Calculated properties

We ran DFT-PBEsol on the (101̄1) face of intermetallic W₆Fe₇ [R3̄m, #166] (d_slab = 8.0 Å) and found that its mean NN distance is 2.437 Å, its slab thickness d between the centres of the outermost atoms is 7.433 Å and its closest atom–atom distance is 2.293 Å.

When the (110) face of intermetallic TiAgZnIn [P4mm, #99] (d_slab = 4.2 Å) is calculated with DFT-r2SCAN, the mean NN distance is 2.723 Å, the slab thickness d between the centres of the outermost atoms is 2.489 Å and the closest atom–atom distance is 2.650 Å.

When the (001) surface of ScAg2Zn [Cmcm] (9.2 Å film) is calculated with DFT-r2SCAN, the mean NN distance is 2.797 Å, the slab thickness d between the centres of the outermost atoms is 7.040 Å and the closest atom–atom distance is 2.756 Å.

We ran DFT-r2SCAN on the (010) face of iron carbide (Fe₂C) [Pbcm, #57] (d_slab = 7.3 Å) and found that its mean NN distance is 1.910 Å, its slab thickness d between the centres of the outermost atoms is 6.720 Å and its closest atom–atom distance is 1.825 Å.

When the (112̄0) face of vanadium chromium aluminum carbide (V₃CrAl₂C₂) [P3m1, #156] (d_slab = 4.3 Å) is calculated with DFT-PBEsol, the mean NN distance is 2.079 Å, the slab thickness d between the centres of the outermost atoms is 2.930 Å and the closest atom–atom distance is 1.879 Å.

When the (112̄0) face of titanium iron cobalt antimonide (Ti₂FeCoSb₂) [R3m, #160] (d_slab = 6.2 Å) is calculated with DFT-PBEsol, the mean NN distance is 2.414 Å, the slab thickness d between the centres of the outermost atoms is 4.391 Å and the closest atom–atom distance is 2.336 Å.

We ran DFT-HSE06 on the (110) face of cesium rubidium telluride (CsRbTe₃) [Cmc2₁, #36] (d_slab = 13.7 Å) and found that its mean NN distance is 3.156 Å, its slab thickness d between the centres of the outermost atoms is 12.89 Å and its closest atom–atom distance is 2.744 Å.

When a (11-20) film of Mg2Pd3Sb (about 9 Å thick (on the ordered crystal's own axes), with Ca for the outermost Mg) is calculated with DFT-PBEsol, the mean NN distance is 2.696 Å, the thickness between the outermost atoms is 7.756 Å and the substituent–host nearest-neighbor distance in the film is 2.859 Å.

We ran DFT-r2SCAN on the (101) surface of Hf4CuP [P4/mcc] (4.0 Å film) and found that its mean NN distance is 2.634 Å, its slab thickness d between the centres of the outermost atoms is 2.611 Å and its closest atom–atom distance is 2.540 Å.

When the (100) surface of AgAs2 [P21/c] (11.7 Å film) is calculated with DFT-PBEsol, the mean NN distance is 2.471 Å, the slab thickness d between the centres of the outermost atoms is 9.180 Å and the closest atom–atom distance is 2.442 Å.

When the (100) surface of In2GaAl2As5 [C2] (13.9 Å film) is calculated with DFT-r2SCAN, the mean NN distance is 2.507 Å, the slab thickness d between the centres of the outermost atoms is 12.95 Å and the closest atom–atom distance is 2.401 Å.

When the (100) surface of FeRhCo2 [I-4m2] (7.2 Å film) is calculated with DFT-r2SCAN, the mean NN distance is 2.519 Å, the slab thickness d between the centres of the outermost atoms is 5.494 Å and the closest atom–atom distance is 2.502 Å.

We ran DFT-HSE06 on the (010) face of Ca₂GeS₄ [Fddd, #70] (d_slab = 12.1 Å) and found that its mean NN distance is 2.378 Å, its slab thickness d between the centres of the outermost atoms is 11.82 Å and its closest atom–atom distance is 2.205 Å.

When the (101) face of khatyrkite (Al₂Cu) (d_slab = 7.5 Å) is calculated with DFT-r2SCAN, the mean NN distance is 2.478 Å, the slab thickness d between the centres of the outermost atoms is 6.163 Å and the closest atom–atom distance is 2.419 Å.

We ran DFT-PBEsol on a (010) slab of ordered GaP₀.₅Sb₀.₅ (thickness ≈ 7 Å, indexed as {11-20} in the underlying hexagonal cell, Al substituted for the outermost Ga) and found that its mean NN distance is 2.495 Å, its thickness between the outermost atoms is 5.840 Å and its substituent–host nearest-neighbor distance in the film is 2.415 Å.

We ran DFT-r2SCAN on the (112̄0) face of magnesium platinum gallium silicide (Mg₄Pt₂GaSi) [P6̄m2, #187] (d_slab = 8.6 Å) and found that its mean NN distance is 2.598 Å, its slab thickness d between the centres of the outermost atoms is 6.893 Å and its closest atom–atom distance is 2.323 Å.

When the (100) surface of Na2CdGeO4 [I-4] (7.7 Å film) is calculated with DFT-PBEsol, the mean NN distance is 1.926 Å, the slab thickness d between the centres of the outermost atoms is 7.345 Å and the closest atom–atom distance is 1.736 Å.

We ran DFT-PBEsol on the (112̄0) face of intermetallic Co₅Pd₃ [P3m1, #156] (d_slab = 3.9 Å) and found that its mean NN distance is 2.365 Å, its slab thickness d between the centres of the outermost atoms is 2.760 Å and its closest atom–atom distance is 2.194 Å.

We ran DFT-r2SCAN on the (100) face of intermetallic Ca₂Ag [I4/mmm, #139] (d_slab = 9.2 Å) and found that its mean NN distance is 3.128 Å, its slab thickness d between the centres of the outermost atoms is 7.382 Å and its closest atom–atom distance is 3.089 Å.

When the (101) face of intermetallic Mg₂Y₃Sc [P4/mmm, #123] (d_slab = 7.0 Å) is calculated with DFT-r2SCAN, the mean NN distance is 3.268 Å, the slab thickness d between the centres of the outermost atoms is 5.457 Å and the closest atom–atom distance is 3.210 Å.

We ran DFT-r2SCAN on the (110) face of intermetallic PtCu₄ [I4/mmm, #139] (d_slab = 5.8 Å) and found that its mean NN distance is 2.466 Å, its slab thickness d between the centres of the outermost atoms is 3.911 Å and its closest atom–atom distance is 2.423 Å.

When the (010) face of cotunnite HfO₂ [Pnma, #62] (d_slab = 4.9 Å) is calculated with DFT-HSE06, the mean NN distance is 2.005 Å, the slab thickness d between the centres of the outermost atoms is 4.944 Å and the closest atom–atom distance is 1.917 Å.

When the (100) face of intermetallic W₂IrRh [I4/mmm, #139] (d_slab = 7.7 Å) is calculated with DFT-r2SCAN, the mean NN distance is 2.645 Å, the slab thickness d between the centres of the outermost atoms is 5.758 Å and the closest atom–atom distance is 2.625 Å.

We ran DFT-r2SCAN on the (110) face of intermetallic MgZrPd₂ [P4/mmm, #123] (d_slab = 6.8 Å) and found that its mean NN distance is 2.746 Å, its slab thickness d between the centres of the outermost atoms is 4.757 Å and its closest atom–atom distance is 2.675 Å.

We ran DFT-r2SCAN on the (001) face of barium iridium oxide (Ba₂IrO₄) [I4/mmm, #139] (d_slab = 13.2 Å) and found that its mean NN distance is 2.228 Å, its slab thickness d between the centres of the outermost atoms is 10.78 Å and its closest atom–atom distance is 2.012 Å.

We ran DFT-PBEsol on the (100) surface of Ag2CuSnTe4 [I-42m] (15.3 Å film) and found that its mean NN distance is 2.625 Å, its slab thickness d between the centres of the outermost atoms is 15.33 Å and its closest atom–atom distance is 2.529 Å.

We ran DFT-PBEsol on a (110) slab of intermetallic Fe₂PtAu (thickness ~8 Å, Ag replacing the outermost Au atoms) and found that its mean NN distance is 2.607 Å, its thickness between the outermost atoms is 6.086 Å and its substituent–host nearest-neighbor distance in the film is 2.784 Å.

When the (112̄0) face of yttrium niobium nitride (YNbN₂) [P6₃/mmc, #194] (d_slab = 6.3 Å) is calculated with DFT-r2SCAN, the mean NN distance is 2.116 Å, the slab thickness d between the centres of the outermost atoms is 5.151 Å and the closest atom–atom distance is 1.954 Å.

We ran DFT-r2SCAN on the (010) face of intermetallic Ca₂NiCuSn₄ [Amm2, #38] (d_slab = 8.7 Å) and found that its mean NN distance is 2.690 Å, its slab thickness d between the centres of the outermost atoms is 7.163 Å and its closest atom–atom distance is 2.469 Å.

When the (0001) surface of Ni2Sn3 [P63/mmc] (6.2 Å film) is calculated with DFT-r2SCAN, the mean NN distance is 2.527 Å, the slab thickness d between the centres of the outermost atoms is 4.194 Å and the closest atom–atom distance is 2.408 Å.

When the (100) face of ordered Rb₀.₅K₀.₅SbS₂ [C2, #5] (d_slab = 11.4 Å) is calculated with DFT-HSE06, the mean NN distance is 2.601 Å, the slab thickness d between the centres of the outermost atoms is 10.66 Å and the closest atom–atom distance is 2.397 Å.

When the (110) face of intermetallic Ta₄VMo [P4/mmm, #123] (d_slab = 9.0 Å) is calculated with DFT-r2SCAN, the mean NN distance is 2.650 Å, the slab thickness d between the centres of the outermost atoms is 6.738 Å and the closest atom–atom distance is 2.599 Å.